Calculated properties

Crystal	Symmetry	System	Functional	Calculated E_gap [eV]	experimental value
NbTi2MoS8	P-6m2	on the lattice of NbW2MoS8	LDA	0.00	-
Na2TeO	No. 157	-	HSE06@PBE	1.05	-
Ga2Se3	R-3c	at 2 GPa	PBE	0.00	Ga2Se3 (phase not stated) at ambient pressure: band gap = 1.98 eV
InKTe2	No. 140	+4.5% equibiaxial strain in (110), other strain components zero	GLLB-SC	2.03	-